Computed values

Task: estimate the r2SCAN+D3(BJ) result for Sn2STe3 (Cm).
Answer: mean distance from the Sn site to its first shell of neighbours 2.444 Å